Simulation summary

formula	system	theory	remark	result
amorphous InGaZnO_x (In/Ga/Zn molar ratio 2/3/1)	O atom (bonded to 2 In and 2 Ga; to 1 In and 2 Ga without the defect; 3.95 Å from the defect) at an O vacancy (charge 0; the missing O was bonded to 2 In, 1 Ga and 1 Zn; nearest metals Zn at 1.4 Å, In at 1.8 Å, In at 2.3 Å, Ga at 2.7 Å and Ga at 3.8 Å)	LAK on r2SCAN geometries	such values missed their lab check; a learned potential made the glass	electric quadrupole coupling constant C_Q of the O-17 nucleus 3.14 MHz
non-crystalline Ga-Zn oxide of metal composition Ga:Zn = 5:1	O atom (bonded to 2 Ga and 1 Zn; 3.60 Å from the defect) at interstitial H (charge -1; as a hydroxyl; nearest metals Zn at 2.5 Å, Ga at 2.5 Å, Zn at 2.6 Å, Ga at 2.8 Å and Ga at 3.0 Å)	LAK on r2SCAN geometries	such values missed their lab check; a learned potential made the glass; metals trap two of the electrons	electric quadrupole coupling constant C_Q of the O-17 nucleus 5.75 MHz
amorphous In-Zn oxide (In:Zn = 2:1)	O atom (bonded to 3 In and 1 Zn; 3.81 Å from the defect) at an O vacancy holding two H (charge 0; as two H on metals; the missing O was bonded to 4 In; nearest metals In at 2.1 Å, In at 2.3 Å, In at 2.4 Å, In at 2.8 Å and Zn at 3.7 Å)	r²SCAN	such values missed their lab check; a learned potential made the glass	electric quadrupole coupling constant C_Q of the O-17 nucleus 1.87 MHz; η (EFG) 0.45
non-crystalline In-Ga oxide of metal composition In:Ga = 1:5	O atom (bonded to 2 In and 1 Ga; 3.70 Å from the defect) at interstitial H (charge +1; as a hydroxyl; nearest metals Ga at 2.4 Å, Ga at 2.5 Å, Ga at 2.9 Å, In at 3.0 Å and Ga at 3.1 Å)	LAK on r2SCAN geometries	such values missed their lab check; a learned potential made the glass; includes a lasting rearrangement of the glass	electric quadrupole coupling constant C_Q of the O-17 nucleus 4.68 MHz
non-crystalline Ga-Zn oxide of metal composition Ga:Zn = 1:2	O atom (bonded to 1 Ga and 3 Zn; 3.88 Å from the defect) at interstitial H (charge +1; as a hydroxyl; nearest metals Zn at 2.4 Å, Zn at 2.4 Å, Zn at 2.4 Å, Ga at 2.6 Å and Zn at 2.8 Å)	HSE06 on r2SCAN geometries	such values missed their lab check; a learned potential made the glass; includes a lasting rearrangement of the glass	electric quadrupole coupling constant C_Q of the O-17 nucleus -3.71 MHz
non-crystalline In-Ga oxide of metal composition In:Ga = 1:2	O atom (of a hydroxyl; neighbours Ga at 1.91 Å (which has 4 O), In at 2.29 Å (6 O), In at 2.33 Å (6 O); H at 0.991 Å; 0.99 Å from the defect) at interstitial H (charge +1; as a hydroxyl; nearest metals Ga at 2.4 Å, Ga at 2.5 Å, In at 2.5 Å, Ga at 2.6 Å and In at 2.8 Å)	HSE06 on r2SCAN geometries	such values missed their lab check; a learned potential made the glass	electric quadrupole coupling constant C_Q of the O-17 nucleus -5.01 MHz; η (EFG) 0.18
amorphous Ga-Zn oxide (Ga:Zn = 1:1)	O atom (bonded to 1 Ga and 3 Zn; 3.17 Å from the defect) at interstitial H (charge -1; as a hydroxyl; nearest metals Zn at 2.2 Å, Zn at 2.3 Å, Zn at 2.4 Å, Zn at 2.5 Å and Zn at 2.8 Å)	r²SCAN	such values missed their lab check; a learned potential made the glass; metals trap two of the electrons; includes a lasting rearrangement of the glass	electric quadrupole coupling constant C_Q of the O-17 nucleus -4.56 MHz; η (EFG) 0.63
non-crystalline Ga-Zn oxide of metal composition Ga:Zn = 2:1	O atom (bonded to 2 Ga and 1 Zn at 1.80 to 2.10 Å) (the lower in coupling of 2 such), melt-quench model no. 7, without defects	LAK on r2SCAN geometries	such values missed their lab check; a learned potential made the glass; the sign means little, as η is near 1	electric quadrupole coupling constant C_Q of the O-17 nucleus -4.53 MHz
amorphous InGaZnO_x (In/Ga/Zn molar ratio 3/2/1)	O atom (bonded to 1 In, 1 Ga and 2 Zn; 2.92 Å from the defect) at interstitial H (charge -1; as H on metal; nearest metals Zn at 1.7 Å, Zn at 1.8 Å, Ga at 3.1 Å, Zn at 3.1 Å and Ga at 3.2 Å)	r²SCAN	such values missed their lab check; a learned potential made the glass; usually not the lowest form at this charge	electric quadrupole coupling constant C_Q of the O-17 nucleus 1.64 MHz; η (EFG) 0.60
non-crystalline Ga-Zn oxide of metal composition Ga:Zn = 1:5	O atom (bonded to 4 Zn; 2.85 Å from the defect) at an O vacancy holding one H (charge +1; as H on metal; the missing O was bonded to 1 Ga and 3 Zn; nearest metals Zn at 1.9 Å, Ga at 2.0 Å, Zn at 2.0 Å, Zn at 2.4 Å and Zn at 3.1 Å)	HSE06 on r2SCAN geometries	such values missed their lab check; a learned potential made the glass; the sign means little, as η is near 1	electric quadrupole coupling constant C_Q of the O-17 nucleus -3.29 MHz
non-crystalline In-Zn oxide of metal composition In:Zn = 1:3	O atom (bonded to 4 Zn at 1.89 to 2.21 Å), melt-quench model no. 6, without defects	LAK on r2SCAN geometries	such values missed their lab check; a learned potential made the glass	electric quadrupole coupling constant C_Q of the O-17 nucleus 2.86 MHz
amorphous In-Ga-Zn oxide (In:Ga:Zn = 1:3:6)	O atom (bonded to 2 Ga and 1 Zn at 1.82 to 1.98 Å), defect-free, quenched sample 7	LAK on r2SCAN geometries	such values missed their lab check; a learned potential made the glass	electric quadrupole coupling constant C_Q of the O-17 nucleus 5.08 MHz